DFT results

Crystal	Symmetry	Functional	Result
triclinic Na2Ni(C5O5)2·6H2O	P-1	r2SCAN+U+rVV10	⟨V_Bader⟩(Na) 8.6 Å3; ⟨V_Bader⟩(Ni) 9.0 Å3; ⟨V_Bader⟩(H) 1.8 Å3; ⟨V_Bader⟩(C) 7.3 Å3; ⟨V_Bader⟩(O) 17.5 Å3
orthorhombic Mg-Pt-Zn compound Mg2PtZn	Cmcm	r2SCAN	⟨V_Bader⟩(Mg) 6.3 Å3; ⟨V_Bader⟩(Pt) 36.3 Å3; ⟨V_Bader⟩(Zn) 18.9 Å3
monoclinic C5H12ClN	P21/c	r2SCAN+rVV10	⟨V_Bader⟩(C) 9.3 Å3; ⟨V_Bader⟩(H) 6.1 Å3; ⟨V_Bader⟩(N) 10.7 Å3; ⟨V_Bader⟩(Cl) 34.2 Å3
monoclinic BeCN2	Cm	r2SCAN+rVV10	⟨V_Bader⟩(Be) 1.6 Å3; ⟨V_Bader⟩(C) 5.0 Å3; ⟨V_Bader⟩(N) 14.5 Å3